Relaxed structures from a DFT study of interstitial H near the interface of HfO2 on GaAs(110)

They can include metastable forms and reference structures, such as a clean host or a free molecule. Learned potentials proposed many of the starting structures, and made any amorphous part.

A periodic cell (As48Ga48H5Hf39O78, charge +1), relaxed in HSE06:
218
Lattice="11.3358 0 0 0 12.0234 0 -0.0142 0.5917 27.5038" pbc="T T T"
Ga 8.216 2.269 0.075
As 1.274 0.113 0.27
As 6.902 4.362 0.27
Ga 2.849 2.05 0.41
As 1.308 4.011 0.414
Ga 8.688 10.373 0.442
Ga 2.652 10.143 0.549
Ga 8.517 6.139 0.614
As 7.351 8.298 0.641
As 1.279 8.072 0.714
Ga 2.594 6.005 0.768
Ga 5.849 0.171 2.145
As 9.817 2.167 2.178
Ga 0.069 0.26 2.367
As 4.303 2.097 2.405
Ga 5.666 4.146 2.383
Ga 5.627 8.197 2.395
As 4.305 10.235 2.356
Ga 11.325 4.066 2.45
As 4.288 6.158 2.472
As 10.023 10.255 2.491
As 9.964 6.122 2.551
Ga 11.276 8.173 2.711
As 7.037 0.21 4.339
Ga 8.534 2.165 4.292
As 1.444 0.21 4.421
Ga 2.937 2.15 4.442
As 1.472 4.135 4.406
As 7.056 4.099 4.416
H 7.865 9.052 4.445
Ga 2.879 10.237 4.394
Ga 8.521 6.024 4.5
Ga 2.859 6.165 4.481
As 6.89 7.874 4.48
Ga 8.818 10.668 4.513
As 1.491 8.2 4.552
As 9.934 2.181 6.336
Ga 5.696 0.165 6.411
Ga 0.045 4.168 6.4
As 4.251 10.209 6.429
Ga 0.077 0.227 6.48
As 4.277 2.154 6.48
Ga 5.688 4.15 6.465
As 4.256 6.147 6.498
As 9.945 6.172 6.47
Ga 0.047 8.171 6.52
Ga 5.61 8.182 6.561
As 10.01 10.218 6.55
Ga 8.53 2.188 8.363
As 1.456 4.175 8.392
As 7.124 12.195 8.382
As 1.432 0.188 8.516
Ga 2.863 2.169 8.492
As 7.097 4.176 8.458
Ga 2.856 6.176 8.52
Ga 8.517 6.177 8.471
As 1.45 8.18 8.516
As 7.11 8.2 8.48
Ga 2.839 10.209 8.459
Ga 8.534 10.201 8.529
As 9.979 2.202 10.339
Ga 0.065 4.195 10.38
Ga 5.676 12.192 10.36
As 4.249 2.159 10.497
Ga 5.635 4.18 10.455
As 4.266 6.209 10.526
As 9.936 6.17 10.457
Ga 0.055 8.139 10.539
Ga 5.649 8.237 10.467
As 4.204 10.219 10.475
As 10.002 10.158 10.514
Ga 0.022 12.21 10.56
As 7.289 12.185 12.207
Ga 8.495 2.283 12.255
As 1.53 4.173 12.332
As 7.031 4.197 12.445
Ga 8.386 6.216 12.364
As 7.029 8.231 12.459
Ga 8.573 10.121 12.506
Ga 2.735 10.211 12.503
Ga 2.907 2.133 12.593
As 1.459 8.115 12.569
As 1.365 12.234 12.647
Ga 2.974 6.146 12.659
Ga 5.68 12.103 13.929
As 10.019 2.349 14.195
Ga -0.005 4.505 14.151
As 9.676 6.247 14.403
Ga 11.182 8.202 14.418
As 4.163 10.235 14.406
Ga 5.691 4.164 14.534
Ga 5.648 8.251 14.513
As 4.351 2.062 14.56
Ga 11.119 12.239 14.632
As 9.797 10.198 14.673
As 4.299 6.189 14.751
H 8.97 2.415 15.285
O 1.162 5.067 15.425
O 6.472 11.69 15.597
H 6.612 8.473 15.725
O 7.016 4.135 15.957
O 0.403 8.032 16.307
O 0.079 0.742 16.506
Hf 4.368 11.948 16.615
Hf 8.324 5.624 16.73
Hf 1.568 6.269 16.821
O 8.659 7.897 17.204
O 9.053 3.825 17.304
Hf 10.234 9.072 17.325
O 6.53 6.309 17.431
Hf 7.228 11.621 17.38
O 3.078 1.212 17.458
O 5.857 1.205 17.465
O 2.733 10.776 17.474
Hf 10.386 2.345 17.641
Hf 6.923 2.876 17.62
O 3.238 7.503 17.626
O 8.532 1.319 17.689
O 2.893 4.932 17.699
O 5.367 10.527 17.77
O 8.972 10.662 17.804
O 5.093 3.796 17.859
O 0.238 5.559 18.045
Hf 4.636 5.953 18.006
Hf 1.298 12.217 18.052
O 1.079 2.478 18.199
Hf 3.206 3.038 18.376
Hf 3.699 9.314 18.466
O 8.719 5.963 18.733
O 0.052 10.441 18.669
Hf 7.423 7.578 18.918
O 10.631 7.956 19.049
O 10.817 0.955 19.123
O 5.276 7.764 19.226
O 7.258 11.797 19.482
Hf 10.547 5.946 19.635
Hf 9.331 11.713 19.583
O 7.154 3.229 19.656
O 10.418 3.476 19.667
O 2.149 9.091 19.856
O 7.676 9.28 19.875
O 1.934 0.692 19.979
O 4.335 2.155 20.04
O 2.248 3.764 20.041
O 4.901 5.241 19.983
O 4.204 10.371 20.209
Hf 0.719 2.423 20.425
Hf 0.159 9.177 20.363
Hf 6.276 10.49 20.637
O 7.245 6.823 20.816
Hf 8.776 3.402 20.918
O 8.939 1.263 20.965
Hf 5.522 3.465 20.959
O 0.666 6.381 21.042
O 10.119 10.614 21.075
Hf 3.492 0.597 21.234
O 9.4 5.293 21.219
Hf 5.257 6.819 21.24
O 3.287 7.075 21.444
Hf 2.271 5.167 21.553
O 5.423 12.114 21.604
O 10.052 8.054 21.67
Hf 3.117 9.17 21.73
O 5.282 8.837 21.874
O 0.162 1.292 22.076
O 0.907 3.695 22.11
O 7.214 4.334 22.108
O 4.102 4.27 22.243
O 1.136 8.925 22.222
O 7.522 10.851 22.335
O 2.893 1.862 22.592
Hf 8.171 6.261 22.567
O 3.059 11.065 22.557
O 5.929 2.32 22.709
Hf 9.19 9.582 22.724
O 9.312 2.994 22.846
Hf 9.667 0.906 22.855
Hf 0.195 7.25 23.041
O 5.869 6.513 23.168
O 7.741 8.268 23.323
O 1.778 5.903 23.372
Hf 6.259 12.272 23.395
O 9.983 6.064 23.608
Hf 0.958 2.407 23.73
O 10.027 11.147 23.786
Hf 5.808 8.654 23.9
O 3.528 8.844 23.939
O 7.909 1.14 24.036
Hf 4.222 3.035 23.957
Hf 7.585 3.182 23.988
O 10.245 8.604 24.168
O 5.54 10.605 24.301
O 4.594 0.95 24.484
O 7.809 5.317 24.466
Hf 3.424 11.374 24.544
O 10.722 1.446 24.601
O 1.718 12.42 24.662
O 2.424 3.213 24.837
O 4.001 5.042 24.776
O 0.183 4.229 24.881
O 5.917 3.542 25.009
Hf 5.811 5.686 25.166
O 0.871 7.278 25.159
Hf 2.026 5.248 25.265
O 0.947 9.863 25.338
Hf 9.814 5.086 25.355
Hf 11.299 11.666 25.374
O 5.693 7.624 25.551
Hf 2.542 8.534 25.649
O 8.815 3.374 25.779
Hf 10.726 8.568 26.062
O 3.407 10.303 26.305
O 3.096 6.767 26.412
O 9.735 6.773 26.562
O 9.999 10.428 26.593
H 3.92 2.639 26.784
H 6.456 8.831 26.934
As 7.039 0.701 27.47

A periodic cell (As48Ga48H5Hf39O78, charge +1), relaxed in HSE06:
218
Lattice="11.3358 0 0 0 12.0234 0 -0.0142 0.5917 27.5038" pbc="T T T"
Ga 8.227 2.265 0.087
As 1.209 0.108 0.303
As 6.87 4.317 0.287
Ga 2.8 2.047 0.425
As 1.27 4.024 0.407
Ga 8.979 10.701 0.48
Ga 8.549 6.028 0.586
Ga 2.618 10.152 0.562
As 1.268 8.071 0.714
As 7.117 8.075 0.666
Ga 2.58 6.005 0.778
H 8.089 9.049 1.33
Ga 5.84 0.179 2.22
As 9.79 2.181 2.198
Ga 0.041 0.277 2.437
As 4.27 2.099 2.411
Ga 5.644 4.144 2.429
As 4.251 10.265 2.372
Ga 11.29 4.089 2.458
As 4.228 6.13 2.525
As 9.918 6.147 2.565
Ga 5.487 8.196 2.572
As 10.005 10.269 2.62
Ga 11.26 8.184 2.7
Ga 8.498 2.157 4.317
As 7.053 0.175 4.362
As 1.421 4.13 4.422
As 7.049 4.136 4.434
Ga 2.833 10.242 4.425
As 1.418 0.223 4.461
Ga 2.911 2.161 4.461
Ga 8.43 6.145 4.51
Ga 2.802 6.155 4.526
As 7.055 8.184 4.456
Ga 8.446 10.218 4.517
As 1.446 8.199 4.569
Ga 5.659 0.171 6.391
As 9.893 2.175 6.352
Ga 11.326 4.165 6.414
As 4.229 10.205 6.436
Ga 11.319 0.186 6.474
As 4.252 2.168 6.49
Ga 5.66 4.167 6.469
As 4.254 6.177 6.494
As 9.904 6.177 6.461
Ga 5.645 8.201 6.476
Ga 11.321 8.187 6.542
As 9.911 10.191 6.486
Ga 8.485 2.179 8.373
As 1.432 4.187 8.387
As 7.091 12.181 8.374
Ga 2.815 2.163 8.487
As 7.069 4.179 8.465
Ga 2.843 6.189 8.511
Ga 8.485 6.185 8.47
As 1.422 8.181 8.515
As 7.071 8.2 8.467
Ga 2.809 10.21 8.459
Ga 8.518 10.185 8.512
As 1.381 12.2 8.498
As 9.955 2.204 10.34
Ga 0.041 4.2 10.378
Ga 5.651 12.189 10.352
As 4.217 2.154 10.492
Ga 5.604 4.177 10.456
As 4.241 6.209 10.527
As 9.911 6.174 10.456
Ga 0.033 8.143 10.539
Ga 5.624 8.236 10.457
As 4.178 10.218 10.475
As 9.976 10.159 10.512
Ga -0.002 12.208 10.557
As 7.268 12.185 12.203
Ga 8.473 2.283 12.258
As 1.506 4.172 12.337
As 7.007 4.198 12.448
Ga 8.364 6.217 12.362
As 7.005 8.232 12.455
Ga 8.553 10.119 12.504
Ga 2.719 10.213 12.505
Ga 2.889 2.133 12.595
As 1.44 8.117 12.57
As 1.347 12.235 12.646
Ga 2.951 6.146 12.655
Ga 5.669 12.104 13.931
As 9.998 2.342 14.203
Ga 11.309 4.5 14.158
As 9.659 6.25 14.404
Ga 11.17 8.201 14.42
As 4.148 10.238 14.413
Ga 5.676 4.168 14.54
Ga 5.63 8.25 14.511
As 4.337 2.063 14.566
Ga 11.111 12.236 14.632
As 9.782 10.198 14.68
As 4.273 6.191 14.754
H 8.95 2.402 15.294
O 1.13 5.044 15.448
O 6.466 11.69 15.603
H 6.597 8.463 15.724
O 7.008 4.142 15.969
O 0.405 8.026 16.31
O 0.085 0.745 16.511
Hf 4.374 11.949 16.616
Hf 8.323 5.625 16.734
Hf 1.583 6.266 16.813
O 8.664 7.906 17.216
O 9.059 3.827 17.306
Hf 10.242 9.076 17.326
O 6.535 6.317 17.45
Hf 7.233 11.622 17.383
O 3.089 1.214 17.469
O 5.868 1.209 17.469
O 2.743 10.778 17.486
Hf 10.396 2.345 17.636
Hf 6.933 2.878 17.627
O 3.252 7.507 17.645
O 8.543 1.319 17.703
O 2.911 4.931 17.692
O 5.377 10.529 17.779
O 8.978 10.664 17.814
O 5.108 3.8 17.889
Hf 4.645 5.96 18.025
O 0.275 5.574 18.072
Hf 1.307 12.222 18.056
O 1.09 2.483 18.204
Hf 3.219 3.041 18.379
Hf 3.712 9.32 18.476
O 8.734 5.967 18.737
O 0.065 10.447 18.672
Hf 7.439 7.583 18.93
O 10.828 0.962 19.128
O 10.641 7.967 19.058
O 5.291 7.776 19.248
O 7.265 11.798 19.489
Hf 10.562 5.959 19.642
Hf 9.339 11.721 19.583
O 7.166 3.236 19.666
O 10.429 3.484 19.671
O 2.164 9.101 19.871
O 7.693 9.281 19.899
O 1.946 0.697 19.986
O 2.266 3.771 20.044
O 4.902 5.254 20.005
O 4.348 2.155 20.055
O 4.216 10.378 20.224
Hf 0.732 2.432 20.42
Hf 0.173 9.188 20.367
Hf 6.289 10.493 20.648
O 7.259 6.822 20.829
Hf 8.79 3.411 20.921
O 8.949 1.272 20.97
Hf 5.534 3.473 20.963
O 0.682 6.387 21.056
O 10.133 10.626 21.079
Hf 3.505 0.599 21.242
O 9.416 5.301 21.229
Hf 5.275 6.835 21.259
O 3.302 7.086 21.461
Hf 2.292 5.174 21.556
O 5.436 12.116 21.62
O 10.07 8.062 21.676
Hf 3.134 9.177 21.742
O 5.297 8.848 21.901
O 0.178 1.301 22.075
O 0.927 3.703 22.109
O 7.226 4.344 22.117
O 1.152 8.934 22.236
O 4.115 4.27 22.259
O 7.543 10.864 22.343
O 2.911 1.861 22.607
Hf 8.189 6.264 22.577
O 3.081 11.067 22.578
O 5.951 2.324 22.718
Hf 9.203 9.59 22.723
Hf 9.684 0.913 22.853
O 9.328 3.001 22.852
Hf 0.213 7.255 23.042
O 5.875 6.527 23.197
O 7.755 8.276 23.325
O 1.8 5.912 23.381
Hf 6.282 12.274 23.403
O 10.002 6.069 23.615
Hf 0.981 2.419 23.724
O 10.046 11.153 23.79
Hf 5.829 8.647 23.938
O 7.93 1.145 24.045
Hf 4.242 3.038 23.968
Hf 7.596 3.185 23.987
O 3.558 8.845 23.975
O 10.252 8.61 24.174
O 5.572 10.607 24.328
O 4.622 0.954 24.5
O 7.829 5.314 24.475
O 10.747 1.452 24.596
Hf 3.458 11.374 24.56
O 1.746 12.419 24.68
O 2.444 3.221 24.841
O 4.023 5.049 24.797
O 0.206 4.222 24.864
O 5.936 3.542 25.022
Hf 5.837 5.688 25.186
O 0.876 7.279 25.172
Hf 2.047 5.252 25.27
O 0.946 9.86 25.346
Hf 9.843 5.071 25.351
Hf -0.005 11.678 25.36
O 5.797 7.627 25.607
Hf 2.544 8.541 25.67
O 8.831 3.373 25.796
Hf 10.734 8.569 26.061
O 3.404 10.317 26.326
O 3.113 6.777 26.425
O 9.735 6.768 26.555
O 9.993 10.442 26.611
H 3.867 2.594 26.796
H 6.786 9.503 26.966
As 7.05 0.678 27.497

A periodic cell (As48Ga48H5Hf39O78, net moment 1 μB), relaxed in HSE06:
218
Lattice="11.3358 0 0 0 12.0234 0 -0.0142 0.5917 27.5038" pbc="T T T"
As 7.039 0.105 0.01
Ga 8.191 2.266 0.098
As 7.897 8.259 0.096
As 1.258 0.121 0.3
As 6.894 4.373 0.291
As 1.322 4 0.434
Ga 2.852 2.039 0.45
Ga 8.81 10.497 0.45
Ga 8.657 6.007 0.597
Ga 2.638 10.154 0.569
As 1.274 8.076 0.721
Ga 2.585 6.009 0.798
H 6.609 8.206 1.309
Ga 5.847 0.173 2.222
As 9.798 2.165 2.195
Ga 0.02 0.229 2.402
As 4.304 2.105 2.436
Ga 5.66 4.162 2.428
As 4.262 10.261 2.394
Ga 11.321 4.051 2.47
As 4.249 6.15 2.536
As 9.973 6.113 2.603
Ga 5.527 8.209 2.617
As 9.954 10.248 2.578
Ga 11.248 8.195 2.705
Ga 8.509 2.147 4.31
As 1.41 0.215 4.443
As 7.068 0.163 4.37
As 1.444 4.117 4.439
As 7.068 4.135 4.436
Ga 2.837 10.243 4.426
Ga 2.921 2.144 4.464
Ga 8.453 6.141 4.517
Ga 2.812 6.153 4.524
As 7.084 8.185 4.498
Ga 8.476 10.214 4.518
As 1.454 8.198 4.568
Ga 5.677 0.162 6.391
As 9.903 2.17 6.355
Ga 0.003 4.158 6.418
As 4.24 10.199 6.441
Ga 0 0.184 6.467
As 4.267 2.157 6.495
Ga 5.67 4.161 6.462
As 4.265 6.173 6.499
As 9.921 6.172 6.475
Ga 0.001 8.184 6.541
Ga 5.662 8.195 6.492
As 9.93 10.189 6.497
Ga 8.496 2.174 8.371
As 1.446 4.181 8.395
As 7.104 12.174 8.381
Ga 2.831 2.157 8.487
As 7.078 4.174 8.465
Ga 2.856 6.184 8.513
Ga 8.498 6.181 8.473
As 1.436 8.177 8.521
As 7.084 8.196 8.487
Ga 2.823 10.206 8.458
Ga 8.534 10.18 8.515
As 1.395 12.197 8.499
As 9.966 2.199 10.343
Ga 0.053 4.195 10.38
Ga 5.663 12.185 10.356
As 4.229 2.149 10.496
Ga 5.617 4.173 10.454
As 4.251 6.205 10.536
As 9.923 6.169 10.463
Ga 0.046 8.138 10.542
Ga 5.636 8.232 10.468
As 4.188 10.215 10.481
As 9.989 10.154 10.519
Ga 0.011 12.204 10.555
As 7.277 12.182 12.211
Ga 8.485 2.279 12.259
As 1.517 4.167 12.34
As 7.019 4.193 12.448
Ga 8.375 6.214 12.366
As 7.016 8.23 12.466
Ga 8.564 10.118 12.508
Ga 2.728 10.209 12.507
Ga 2.9 2.127 12.595
As 1.448 8.113 12.578
Ga 2.962 6.142 12.662
As 1.355 12.231 12.65
Ga 5.675 12.1 13.938
As 10.008 2.342 14.205
Ga 11.32 4.5 14.158
As 9.668 6.246 14.408
Ga 11.174 8.201 14.426
As 4.153 10.234 14.417
Ga 5.687 4.161 14.537
Ga 5.639 8.249 14.519
As 4.343 2.059 14.568
Ga 11.117 12.235 14.634
As 9.788 10.197 14.684
As 4.29 6.185 14.759
H 8.962 2.403 15.297
O 1.145 5.058 15.439
O 6.469 11.686 15.608
H 6.596 8.471 15.738
O 7.015 4.134 15.963
O 0.399 8.031 16.318
O 0.08 0.74 16.513
Hf 4.368 11.946 16.623
Hf 8.324 5.623 16.733
Hf 1.568 6.268 16.823
O 8.658 7.902 17.21
O 9.059 3.827 17.305
Hf 10.232 9.075 17.337
O 6.529 6.31 17.433
Hf 7.229 11.622 17.391
O 3.077 1.211 17.466
O 5.857 1.206 17.472
O 2.733 10.774 17.485
Hf 10.387 2.343 17.642
Hf 6.923 2.876 17.624
O 3.234 7.504 17.633
O 8.53 1.323 17.691
O 2.894 4.932 17.699
O 5.367 10.53 17.784
O 8.977 10.671 17.814
O 5.093 3.796 17.861
Hf 4.635 5.956 18.007
O 0.248 5.567 18.06
Hf 1.297 12.215 18.06
O 1.079 2.482 18.202
Hf 3.207 3.04 18.381
Hf 3.696 9.313 18.479
O 8.72 5.963 18.733
O 0.056 10.439 18.681
Hf 7.42 7.575 18.921
O 10.816 0.956 19.127
O 10.617 7.96 19.066
O 5.273 7.765 19.229
O 7.262 11.803 19.492
Hf 10.548 5.95 19.645
Hf 9.332 11.716 19.599
O 7.158 3.23 19.659
O 10.418 3.48 19.673
O 2.147 9.091 19.868
O 7.669 9.285 19.86
O 1.938 0.699 19.981
O 4.339 2.159 20.039
O 2.252 3.774 20.044
O 4.913 5.245 19.98
O 4.202 10.372 20.218
Hf 0.723 2.432 20.428
Hf 0.155 9.173 20.382
Hf 6.275 10.487 20.639
O 7.246 6.833 20.823
Hf 8.776 3.407 20.928
O 8.946 1.269 20.978
Hf 5.525 3.47 20.961
O 0.664 6.393 21.052
O 10.116 10.611 21.084
Hf 3.496 0.6 21.237
O 9.396 5.299 21.218
Hf 5.258 6.814 21.251
O 3.289 7.08 21.451
Hf 2.263 5.178 21.564
O 5.429 12.119 21.599
O 10.051 8.066 21.7
Hf 3.116 9.176 21.745
O 5.28 8.836 21.881
O 0.176 1.298 22.073
O 0.912 3.7 22.111
O 7.213 4.341 22.107
O 4.11 4.285 22.243
O 1.135 8.932 22.235
O 7.519 10.842 22.332
O 2.909 1.879 22.585
Hf 8.172 6.268 22.577
O 3.063 11.075 22.56
O 5.939 2.323 22.707
Hf 9.189 9.588 22.752
Hf 9.687 0.919 22.87
O 9.314 3.011 22.859
Hf 0.196 7.264 23.082
O 5.876 6.514 23.174
O 7.733 8.27 23.335
O 1.781 5.909 23.385
Hf 6.267 12.273 23.39
O 9.991 6.056 23.597
Hf 0.99 2.409 23.735
O 10.041 11.157 23.785
Hf 5.794 8.652 23.908
O 3.523 8.865 23.949
O 7.917 1.138 24.033
Hf 4.232 3.04 23.959
Hf 7.582 3.179 23.996
O 10.219 8.605 24.214
O 5.552 10.607 24.302
O 4.613 0.952 24.477
O 7.811 5.314 24.468
O 10.748 1.459 24.593
Hf 3.445 11.366 24.556
O 1.773 12.451 24.664
O 2.449 3.216 24.848
O 4.009 5.051 24.781
O 0.216 4.199 24.864
O 5.918 3.541 25.018
Hf 5.817 5.685 25.181
O 0.866 7.289 25.166
Hf 9.839 5.03 25.325
Hf 2.036 5.252 25.285
O 0.95 9.856 25.321
Hf 0.013 11.677 25.37
O 5.627 7.617 25.552
Hf 2.526 8.539 25.669
O 8.798 3.349 25.788
Hf 10.683 8.587 26.113
O 3.402 10.314 26.319
O 3.076 6.763 26.431
O 9.892 6.615 26.575
H 6.821 8.752 26.554
O 10.147 10.578 26.633
H 3.913 2.615 26.813

A periodic cell (As48Ga48H5Hf39O78, net moment 1 μB), relaxed in HSE06:
218
Lattice="11.3358 0 0 0 12.0234 0 -0.0142 0.5917 27.5038" pbc="T T T"
As 7 0.113 0.007
Ga 8.15 2.27 0.081
As 1.268 0.111 0.325
As 6.864 4.361 0.294
Ga 9.241 11.104 0.266
Ga 2.843 2.056 0.444
As 1.301 4.025 0.424
Ga 8.53 6.08 0.594
Ga 2.656 10.15 0.572
As 1.288 8.07 0.717
As 7.186 8.154 0.713
Ga 2.6 6.011 0.79
H 8.139 9.191 1.258
Ga 5.839 0.189 2.218
As 9.793 2.18 2.181
Ga 0.055 0.265 2.445
As 4.285 2.117 2.438
Ga 5.65 4.161 2.438
As 4.275 10.256 2.393
Ga 11.284 4.094 2.451
As 4.249 6.154 2.536
As 9.96 10.304 2.519
As 9.935 6.168 2.556
Ga 5.544 8.201 2.563
Ga 11.237 8.243 2.676
Ga 8.514 2.163 4.301
As 7.064 0.185 4.361
As 1.423 4.149 4.42
As 7.073 4.151 4.434
Ga 2.842 10.247 4.424
As 1.436 0.235 4.471
Ga 2.912 2.182 4.468
Ga 2.801 6.179 4.515
Ga 8.452 6.164 4.502
As 7.081 8.204 4.47
Ga 8.48 10.24 4.469
As 1.435 8.219 4.552
As 9.904 2.183 6.35
Ga 5.674 0.182 6.383
Ga -0.002 4.176 6.41
As 4.241 10.214 6.438
Ga -0.003 0.195 6.471
As 4.266 2.182 6.493
Ga 5.673 4.182 6.459
As 4.261 6.192 6.488
As 9.916 6.189 6.464
Ga 5.662 8.213 6.472
Ga 11.33 8.203 6.532
As 9.92 10.205 6.471
Ga 8.495 2.187 8.365
As 1.443 4.195 8.387
As 7.099 12.189 8.375
As 1.393 0.185 8.501
Ga 2.829 2.171 8.484
As 7.077 4.188 8.463
Ga 2.854 6.198 8.504
Ga 8.496 6.195 8.466
As 1.431 8.19 8.512
As 7.081 8.209 8.471
Ga 2.822 10.218 8.455
Ga 8.53 10.194 8.497
As 9.963 2.209 10.339
Ga 0.051 4.204 10.374
Ga 5.661 12.194 10.353
As 4.226 2.159 10.494
Ga 5.615 4.182 10.452
As 4.249 6.214 10.528
As 9.921 6.179 10.456
Ga 0.043 8.148 10.535
Ga 5.635 8.241 10.457
As 4.186 10.223 10.478
As 9.984 10.164 10.507
Ga 0.008 12.213 10.556
As 7.275 12.187 12.209
Ga 8.484 2.285 12.257
As 1.514 4.174 12.336
As 7.016 4.198 12.448
Ga 8.374 6.218 12.363
As 7.014 8.233 12.457
Ga 8.562 10.121 12.501
Ga 2.726 10.214 12.504
Ga 2.898 2.133 12.595
As 1.445 8.118 12.572
Ga 2.961 6.147 12.655
As 1.352 12.236 12.651
Ga 5.675 12.102 13.939
As 10.007 2.343 14.204
Ga 11.318 4.501 14.157
As 9.663 6.245 14.409
Ga 11.174 8.197 14.424
As 4.154 10.235 14.412
Ga 5.682 4.163 14.54
Ga 5.638 8.247 14.512
As 4.34 2.061 14.57
Ga 11.114 12.233 14.637
As 9.786 10.195 14.681
As 4.283 6.187 14.755
H 8.961 2.409 15.296
O 1.147 5.053 15.438
O 6.47 11.684 15.61
H 6.601 8.463 15.727
O 7.009 4.132 15.969
O 0.401 8.021 16.314
O 0.078 0.733 16.515
Hf 4.369 11.936 16.623
Hf 8.319 5.619 16.739
Hf 1.57 6.259 16.826
O 8.656 7.898 17.219
O 9.053 3.82 17.311
Hf 10.235 9.069 17.333
O 6.526 6.305 17.445
Hf 7.228 11.614 17.394
O 3.078 1.2 17.468
O 5.857 1.199 17.476
O 2.738 10.765 17.489
Hf 6.924 2.869 17.63
O 3.239 7.495 17.645
O 8.528 1.315 17.7
Hf 10.386 2.336 17.652
O 2.896 4.922 17.706
O 5.369 10.519 17.779
O 8.976 10.662 17.82
O 5.094 3.789 17.877
Hf 4.636 5.947 18.027
O 0.244 5.551 18.057
Hf 1.296 12.204 18.062
O 1.079 2.466 18.208
Hf 3.208 3.026 18.384
Hf 3.705 9.306 18.486
O 8.719 5.959 18.74
O 0.065 10.427 18.672
Hf 7.422 7.573 18.933
O 10.814 0.94 19.131
O 10.638 7.95 19.053
O 5.279 7.761 19.242
O 7.255 11.79 19.497
Hf 10.549 5.944 19.643
Hf 9.325 11.707 19.606
O 7.157 3.221 19.666
O 10.417 3.462 19.674
O 2.161 9.086 19.873
O 7.681 9.277 19.886
O 1.936 0.68 19.989
O 2.255 3.746 20.047
O 4.906 5.238 19.999
O 4.34 2.141 20.051
O 4.211 10.368 20.229
Hf 0.72 2.41 20.436
Hf 0.169 9.166 20.372
Hf 6.283 10.48 20.665
O 7.249 6.818 20.83
Hf 8.779 3.396 20.932
O 8.941 1.256 20.98
Hf 5.526 3.455 20.97
O 0.678 6.369 21.039
O 10.13 10.604 21.085
Hf 3.496 0.583 21.247
O 9.405 5.287 21.225
Hf 5.264 6.812 21.269
O 3.294 7.069 21.455
Hf 2.278 5.153 21.556
O 5.427 12.107 21.626
O 10.063 8.044 21.668
Hf 3.13 9.162 21.755
O 5.296 8.831 21.894
O 0.164 1.283 22.084
O 0.914 3.68 22.111
O 7.213 4.335 22.114
O 1.149 8.91 22.23
O 4.108 4.266 22.252
O 7.531 10.846 22.351
O 2.902 1.849 22.605
Hf 8.179 6.257 22.583
O 3.062 11.056 22.583
O 5.931 2.316 22.721
Hf 9.208 9.572 22.741
Hf 9.672 0.898 22.878
O 9.309 2.993 22.858
Hf 0.209 7.23 23.043
O 5.869 6.517 23.196
O 7.754 8.263 23.331
O 1.784 5.873 23.369
Hf 6.259 12.263 23.419
O 9.992 6.046 23.613
Hf 0.968 2.395 23.745
O 10.019 11.143 23.809
Hf 5.818 8.648 23.938
O 7.908 1.137 24.048
Hf 4.229 3.04 23.972
Hf 7.582 3.178 24
O 3.553 8.809 23.959
O 10.285 8.581 24.151
O 5.544 10.601 24.322
O 4.596 0.955 24.504
O 7.811 5.314 24.474
O 10.72 1.449 24.601
Hf 3.401 11.399 24.572
O 1.702 12.434 24.692
O 2.433 3.217 24.842
O 4.011 5.051 24.789
O 0.193 4.215 24.887
O 5.919 3.543 25.023
O 0.911 7.258 25.148
Hf 5.822 5.689 25.2
Hf 2.038 5.255 25.28
Hf 9.822 5.06 25.359
O 0.959 9.871 25.36
Hf 11.262 11.68 25.439
O 5.779 7.628 25.599
Hf 2.548 8.545 25.672
O 8.798 3.369 25.79
Hf 10.748 8.544 26.059
O 3.421 10.318 26.318
O 3.121 6.777 26.433
O 9.943 10.296 26.54
O 9.732 6.747 26.558
H 3.904 2.657 26.807
H 6.729 9.45 26.975
